DFT results

Within r²SCAN on HSE06 geometries, the Ge–Ge complex ($\mathrm{Ge_{Al}}$–$\mathrm{Ge_{Al}}$) in α-alumina (charge +1, spin 1/2, about C3 symmetry) (remark: this charge is never the stable one) is found to have a net spin on all the Al atoms of 0.02 electrons, a net spin on all the Ge atoms of 0.41 electrons and a net spin on all the O atoms of 0.58 electrons.
Within HSE06 hybrid DFT, a Pt atom occupying an Al lattice site ($\mathrm{Pt_{Al}}$) in w-aluminum nitride (charge +1, spin 1, about C3v symmetry) is found to have a net spin on all the Al atoms of 0.10 electrons, a net spin on all the N atoms of 1.00 electrons and a net spin on all the Pt atoms of 0.90 electrons.
The Al–Ta complex ($\mathrm{Al_{Hf}}$–$\mathrm{Ta_{Hf}}$) in o-hafnium oxide (space group Pca2$_1$) (charge -1, spin 1/2, about C1 symmetry) was studied in PBEsol on HSE06 geometries (remark: the electron may be partly the host's own), where its net spin on all the Al atoms equals 0.00 electrons, its net spin on all the Hf atoms equals 0.13 electrons, its net spin on all the O atoms equals 0.26 electrons and its net spin on all the Ta atoms equals 0.60 electrons.